Calculations on TaNb2Sb3 (space group Cm) with optB86b-vdW yield a calculated energy gap of 0.0 eV.
Calculations on Sc2Ge2Te5 (space group P-3m1) (biaxially strained by +0.8% in the (0001) plane) with HSE06 yield a calculated energy gap of 1.1 eV.
Calculations on Zr2GeSiO8 (space group R3m) (at 6 GPa) with PBE yield a calculated energy gap of 4.7 eV.
Calculations on GeSiN2O (space group P2_1) (biaxially strained by +2.25% in the (100) plane) with GW (G0W0@PBE) yield a calculated energy gap of 5.3 eV.
Calculations on GeSe2 (space group Ibam) (on the lattice of SiSe2) with PBE+D3(BJ) yield a calculated energy gap of 0.5 eV. As measured, unstrained GeSe2 (amorphous) has an optical gap of 2.2 eV (optical absorption).
Calculations on PbGeBr6 (space group P312) with HSE06 yield a calculated energy gap of 1.9 eV.
With HSE06, we obtain for a sheet of HfZrSe4 (-3% uniaxial strain along a shortest lattice vector) a calculated energy gap of 0.8 eV.
With HSE06@PBE, we obtain for CsKGe2Cl6 (space group P4/mmm) a calculated energy gap of 1.1 eV.
Calculations on Ir4Pd4GeSi7 (space group Pm) (+4.5% shear strain between [010] and [001]) with SCAN yield a calculated energy gap of 0.0 eV.
With RPBE, we obtain for InAlSb2 (space group P3m1) (biaxially strained by -0.5% in the (0001) plane) (remark: doubtful: the gap is so narrow that the bands may be crossed or inverted) a calculated energy gap of 0.1 eV.
With HSE06@PBE, we obtain for Mg2HgSeTe2 (space group I-4m2) (biaxially strained by +2.4% in the (001) plane) a calculated energy gap of 1.6 eV.
With PBEsol, we obtain for SnGe3Te4 (space group R-3m) (biaxially strained by +2.4% in the (10-10) plane) a calculated energy gap of 0.0 eV.